Compound  Symmetry  System  Method  Theoretical band gap [eV]
trigonal Li2TeCl6  P-31m  +4.5% strain along [1-100], no Poisson relaxation  HSE06+D3  3.5